Task: estimate the DFT (r2SCAN) result for In$_5$ON$_4$ (space group P$\bar{3}$m1).
Answer: V/N 15.8 Å³/atom

Q: What does DFT (r2SCAN) give for rock-salt scandium monoselenide?
A: The optical transmission window width above the lowest-energy plasmon is 0.00 eV, the energy width of the hyperbolic regime is 0.00 eV, the chroma is 70, the lightness L* is 73, the a* (redness/greenness) is 6 and the CIE b* is 70.

Q: What does AMSET without the carriers' screening of phonons (r2SCAN's bands fitted to HSE06's, with spin-orbit coupling) give for Ag$_2$MgSnTe$_4$ (space group I$\bar{4}$) (temperature: 300, bands: hse06, carriers: holes, doping: 19)?
A: The AMSET-predicted Seebeck coefficient α at n$_h$ = 10¹⁹ cm⁻³ and T = 300 K is 271 μV/K, the maximum p-type power factor at 300 K from AMSET is 10.5 μW/(cm K²), the AMSET best-axis power factor S²σ at optimal hole doping at 300 K is 10.7 μW/(cm K²), the best-to-worst-axis S²σ ratio at 300 K from AMSET, at the hole concentration that maximises the best-axis S²σ is 1.1 and the maximum p-type thermoelectric figure of merit at 300 K (assumed κ$_L$) is 0.24.

Q: What does r2SCAN+rVV10 give for the (001) face of KNaLi$_2$Mg$_2$Si$_2$S$_8$ (space group P$\bar{4}$) (remark: perhaps lowered by a distortion)?
A: The surface energy γ is 0.65 J/m2.

Task: estimate the DFT (r2SCAN) result for the (111) face of VW$_3$ (space group Fm$\bar{3}$m).
Answer: surface energy γ 3.77 J/m2

Task: estimate the r2SCAN+rVV10 result for V$_2$Se (space group P4/nmm) (remark: the magnetic order is undecided).
Answer: maximum local magnetic moment 0.79 μB, spontaneous magnetization 0.00 T and magnitude of the spin polarization at the Fermi level 0.00 %

Task: estimate the r2SCAN+rVV10 result for hafnium dichloride (HfCl$_2$) (space group P6$_3$/mmc) (temperature: 300).
Answer: lattice thermal conductivity along [001] at 300 K obtained by solving the BTE with r2SCAN force constants 1.17 W/(m K) and κ$_L$ enhancement of the isotopically pure crystal over natural abundance at 300 K in r2SCAN with van der Waals interactions 9.7 %

Q: What does DFT (r2SCAN) give for CdZn$_2$Ge$_3$As$_2$P$_4$ (space group I$\bar{4}$2d)?
A: The modulus of rigidity is 45 GPa and the elastic modulus is 113 GPa.

Q: What does rev-vdW-DF2 give for TlBiO$_2$ (space group Pm)?
A: The V/N is 20.0 Å³/atom.

Q: What does DFT (r2SCAN) give for CaSn$_2$(OH)$_6$ (space group R$\bar{3}$)?
A: The modulus of rigidity is 7 GPa and the elastic modulus is 19 GPa.

Task: estimate the DFT (r2SCAN) result for ScMgZn$_2$ (space group Fm$\bar{3}$m).
Answer: crystallographic density D$_x$ 4.76 g/cc, formation energy ΔE$_{cp}$ relative to the most competing phases -27 meV per atom, atomisation energy per atom 2.50 eV per atom and DOS(E$_F$) 0.34 per eV per atom

Q: What does r2SCAN+rVV10 give for the (111) face of Gd$_2$RhIrB$_4$ (space group P2$_1$/m)?
A: The surface energy γ is 2.26 J/m2.

Q: What does DFT (r2SCAN) give for the (100) face of Zr$_4$ON$_3$ (space group Pm$\bar{3}$m)?
A: The surface energy γ is 1.48 J/m2.

Q: What does vdW-DF3-opt2 give for LiBeN (space group P4/nmm)?
A: The magnetic moment per atom is 0.00 μB per atom.

Task: estimate the r2SCAN with the coupling to phonons result for CrRu$_5$B$_{12}$ (space group P$\bar{6}$m2) (spin-orbit: if heavy).
Answer: Sommerfeld constant from r2SCAN with any spin-orbit coupling correction included 13.08 mJ/(mol K²)

Q: What does TASK give for In5As3Se3 (space group Pmm2)?
A: The excess of the minimum direct energy gap over E$_g$ (DFT, TASK functional) is 0.00 eV.